DFT results

## monoclinic Ba2CaAl2Sb4 (No. 12)
r2SCAN shifted to the HSE06 gap + SOC results
refractive index at 589 nm (perpendicular to the ab plane): 3.58
refractive index at 589 nm (along b): 3.83
refractive index at 589 nm (along a): 3.98

## monoclinic MnSc3O7 (No. 4)
r2SCAN+U shifted to the HSE06 gap results
refractive index at 589 nm (at 31° from c): 2.48
refractive index at 589 nm (along b): 2.80
refractive index at 589 nm (at 51° from a): 3.58

## EuYbH2Br2 (P4mm)
r2SCAN shifted to the HSE06 gap results
refractive index at 589 nm (across c): 2.20
refractive index at 589 nm (along c): 2.13

## triclinic C9H7FO (No. 2)
r2SCAN+rVV10 shifted to the HSE06 gap results
refractive index at 589 nm (at 49° from c): 1.50
refractive index at 589 nm (at 18° from a): 1.90
refractive index at 589 nm (at 38° from b): 1.93

## CuCdAlTe3 (Cm)
r2SCAN+rVV10 shifted to the HSE06 gap results
refractive index at 589 nm (along b): 2.99
refractive index at 589 nm (at 38° from a): 3.24
refractive index at 589 nm (at 12° from c): 3.26

## kirchhoffite (CsSi2BO6)
r2SCAN shifted to the HSE06 gap results
refractive index at 589 nm (across c): 1.59
refractive index at 589 nm (along c): 1.60

## double perovskite La2MgGeO6
r2SCAN shifted to the HSE06 gap results
refractive index at 589 nm (across c): 2.06
refractive index at 589 nm (along c): 2.02

## monoclinic BaZnPuO5 (No. 15)
r2SCAN shifted to the HSE06 gap results
refractive index at 589 nm (at 13° from b): 2.19
refractive index at 589 nm (at 29° from a): 2.24
refractive index at 589 nm (along c): 2.44

## monoclinic C5H18Cl3N5O3RuS (No. 4)
r2SCAN+rVV10 shifted to the HSE06 gap results
refractive index at 589 nm (along b): 1.69
refractive index at 589 nm (at 31° from a): 1.71
refractive index at 589 nm (at 29° from c): 2.00

## monoclinic RbLi2PaBr8 (No. 12)
r2SCAN+rVV10 shifted to the HSE06 gap results
refractive index at 589 nm (at 45° from c): 1.78
refractive index at 589 nm (at 13° from a): 1.82
refractive index at 589 nm (along b): 1.85

## triclinic Sc(NH3)Br3 (No. 2)
r2SCAN+rVV10 shifted to the HSE06 gap results
refractive index at 589 nm (at 13° from a): 1.88
refractive index at 589 nm (at 39° from c): 1.90
refractive index at 589 nm (at 50° from b): 1.95

## rhombohedral cesium bromate (No. 160)
r2SCAN shifted to the HSE06 gap results
refractive index at 589 nm (across c): 1.82
refractive index at 589 nm (along c): 1.62
experimental value: refractive index 1.608 (hexagonal, at 589 nm, in the basal plane), refractive index 1.601 (hexagonal, at 589 nm, along c)

## tetragonal BaPaPO2 (No. 99)
r2SCAN shifted to the HSE06 gap results
refractive index at 589 nm (across c): 2.65
refractive index at 589 nm (along c): 3.43

## monoclinic CsBiBeS3 (No. 11)
r2SCAN shifted to the HSE06 gap + SOC results
refractive index at 589 nm (at 10° from a): 2.49
refractive index at 589 nm (at 30° from c): 3.04
refractive index at 589 nm (along b): 3.09

## orthorhombic Na5BiTe4 (No. 71)
r2SCAN+rVV10 shifted to the HSE06 gap results
refractive index at 589 nm (along a): 3.56
refractive index at 589 nm (along b): 3.42
refractive index at 589 nm (along c): 3.18

## tetragonal NaPb2AcSe4 (No. 139)
r2SCAN+rVV10 shifted to the HSE06 gap results
refractive index at 589 nm (across c): 4.16
refractive index at 589 nm (along c): 4.06

## MgV2O2F6 (C2)
r2SCAN+U shifted to the HSE06 gap results
refractive index at 589 nm (along a): 1.57
refractive index at 589 nm (perpendicular to the ab plane): 1.90
refractive index at 589 nm (along b): 1.91

## rhombohedral Sr3Bi2Se6 (No. 166)
r2SCAN+rVV10 shifted to the HSE06 gap results
refractive index at 589 nm (across c): 3.72
refractive index at 589 nm (along c): 3.22

## monoclinic Pm2P3N7 (No. 15)
r2SCAN shifted to the HSE06 gap results
refractive index at 589 nm (at 32° from a): 2.22
refractive index at 589 nm (at 11° from c): 2.27
refractive index at 589 nm (along b): 2.32

## RbPdPS4 (I4/mcm)
r2SCAN+rVV10 shifted to the HSE06 gap results
refractive index at 589 nm (across c): 2.00
refractive index at 589 nm (along c): 2.57

## monoclinic K4(O2)Br3 (No. 15)
r2SCAN+rVV10 shifted to the HSE06 gap results
refractive index at 589 nm (at 29° from c): 1.55
refractive index at 589 nm (along b): 1.56
refractive index at 589 nm (at 32° from a): 1.58

## monoclinic C2H9N4O4P (No. 9)
r2SCAN+rVV10 shifted to the HSE06 gap results
refractive index at 589 nm (along b): 1.53
refractive index at 589 nm (at 21° from c): 1.67
refractive index at 589 nm (at 14° from a): 1.70

## rhombohedral Dy6IrO12 (No. 148)
r2SCAN shifted to the HSE06 gap results
refractive index at 589 nm (across c): 2.55
refractive index at 589 nm (along c): 2.61

## hexagonal CeYH2I4 (No. 187)
r2SCAN+rVV10 shifted to the HSE06 gap results
refractive index at 589 nm (across c): 2.13
refractive index at 589 nm (along c): 2.10